{"compound": "pyrite-type ruthenium oxide", "system": "Bi dopant on a Ru site, 12.5% Bi doping", "method": "r²SCAN", "density of states within about 0.4 eV of the Fermi level [states/eV per atom]": 0.561}
{"compound": "V₂W₅C₂N₅", "space_group": "P3m1", "system": "Ti dopant on a W site (site 3 of 5), 6.67% Ti doping", "method": "HISS", "density of states within about 0.4 eV of the Fermi level [states/eV per atom]": 0.242}
{"compound": "TaRh₂Ni", "space_group": "I4/mmm", "method": "r²SCAN", "density of states within about 0.4 eV of the Fermi level [states/eV per atom]": 0.980}
{"compound": "γ-CuTi-type TiAg", "system": "W dopant on a Ti site, substitution level 1/16", "method": "HSEsol", "density of states within about 0.4 eV of the Fermi level [states/eV per atom]": 0.432}
{"compound": "rhombohedral BaBiO3", "space_group": "R-3", "method": "r²SCAN", "density of states within about 0.4 eV of the Fermi level [states/eV per atom]": 0.039}
{"compound": "TiRhCoIn", "space_group": "I-4m2", "method": "PBEsol", "density of states within about 0.4 eV of the Fermi level [states/eV per atom]": 0.630, "largest spin moment on one atom [μB]": 1.046}
{"compound": "PdSbF₆", "space_group": "Fm3̄m", "system": "Pb dopant on a Sb site, substitution level 1/4", "method": "PBEsol", "density of states within about 0.4 eV of the Fermi level [states/eV per atom]": 0.343}
{"compound": "YbPdCu₄", "space_group": "F4̄3m", "method": "r2SCAN+SOC", "remark": "doubtful: the average over energy may be far from the value at the Fermi level itself, and can even change the other way", "density of states within about 0.4 eV of the Fermi level [states/eV per atom]": 1.828}
{"compound": "D024 TiPt₃", "space_group": "P6₃/mmc", "system": "Ag dopant on a Ti site (site 1 of 2), substitution level 1/8", "method": "BEEF-vdW", "density of states within about 0.4 eV of the Fermi level [states/eV per atom]": 0.595}
{"compound": "HfZr₃Ti₄N₄", "space_group": "Pm", "method": "r²SCAN", "density of states within about 0.4 eV of the Fermi level [states/eV per atom]": 0.477}
{"compound": "YCoGe", "space_group": "P4/nmm", "system": "neutral Co antisite on the Y site, 24 atoms per supercell", "method": "HISS", "density of states within about 0.4 eV of the Fermi level [states/eV per atom]": 0.223, "spin polarisation near the Fermi level [%]": -4.47, "net spin moment of the cell [μB]": 16.17, "largest spin moment on one atom [μB]": 2.027}
{"compound": "Pt₃In₂", "space_group": "P6₃/mmc", "system": "Rh dopant on a Pt site, substitution level 1/24", "method": "HSE06", "density of states within about 0.4 eV of the Fermi level [states/eV per atom]": 0.203}
{"compound": "rock-salt ScSe", "space_group": "Fm-3m", "system": "Nb substituting for Sc, 1 in 16", "method": "r²SCAN", "density of states within about 0.4 eV of the Fermi level [states/eV per atom]": 0.596}
{"compound": "Cr3Ge", "space_group": "Pm-3n", "system": "Ni substituting for Cr, 1 in 24", "method": "HSE06", "density of states within about 0.4 eV of the Fermi level [states/eV per atom]": 0.545}
{"compound": "alpha-yttrium dicarbide", "system": "Mo dopant on an Y site, substitution level 1/16", "method": "MS1", "density of states within about 0.4 eV of the Fermi level [states/eV per atom]": 0.242}
{"compound": "Hf3Ru4Al", "space_group": "Pmmm", "method": "HSE06", "density of states within about 0.4 eV of the Fermi level [states/eV per atom]": 0.253, "shear modulus (Hill average) [GPa]": 114.0, "Young's modulus (Hill average) [GPa]": 290.8, "Poisson's ratio (Hill average)": 0.276, "longitudinal speed of sound in a polycrystal [km/s]": 5.406, "transverse speed of sound in a polycrystal [km/s]": 3.007}